With r²SCAN, we obtain for TlScO2 (thallium scandium oxide) (R-3m) a total magnetic moment per atom of 0.00 μ_B/atom.
Calculations on Rb4Ag3Cl10 (rubidium silver chloride) (I4/mmm) with r2SCAN+rVV10 yield a shear modulus of 12 GPa and a Young's modulus of elasticity of 32 GPa.
Calculations on SbSe2Ta2 (P2_1/m) with HSE06 yield a calculated VBM–CBM gap of 0.00 eV.
With r²SCAN, we obtain for the (110) surface of Ti-Ni-Pd compound TiNiPd (P4/nmm) (non-spin-polarized) a surface energy γ of 1.76 J/m².
Calculations on AgTaWS4 (silver tantalum tungsten sulfide) (Cmcm) with HSE06 yield a calculated VBM–CBM gap of 0.75 eV.
Calculations on La3Ag3Sb4 (I-43d) with r2SCAN+rVV10 yield a D_calc of 7.72 g/cm3, an energy relative to competing phases of 46 meV atom⁻¹ and a cohesive energy (E_coh) of 4.23 eV atom⁻¹.
Calculations on the (20-1) surface of Ca3CeNaO13V3 (P2_1) with r2SCAN+U yield an anion-site hydrogen adsorption energy ΔE_ads of -1.35 eV.
Calculations on the (10-2) surface of Zr-W-Re compound Zr4W3Re5 (Pm) with r²SCAN yield a surface energy γ of 3.06 J/m².
Calculations on the Ni-Pd-Au-Al compound NiPd3Au2Al3 (I4mm) with r²SCAN yield a formation energy of -0.62 eV atom⁻¹.
Calculations on the (010) surface of La2AlIrO6 (lanthanum aluminum iridium oxide) (P2_1/c) with PBEsol yield a surface energy γ of 1.57 J/m².
With r²SCAN, we obtain for Ti4ZnN2 (Cmcm) a bulk modulus K of 193 GPa.
With r²SCAN, we obtain for cesium tetrafluoroaluminate (I4_1/a) a shear modulus of 5 GPa and a Young's modulus of elasticity of 15 GPa.